tetragonal SrRu2BGe2 (space group P4/mmm, #123), barium-for-strontium substitution (BaSr), substitution level 1/4 / r2SCAN meta-GGA / lattice parameter a: 4.187 Å / lattice parameter c: 5.765 Å / average distance from the dopant site to its 2 nearest neighbors: 2.924 Å / change in average atomic volume: 1.881 %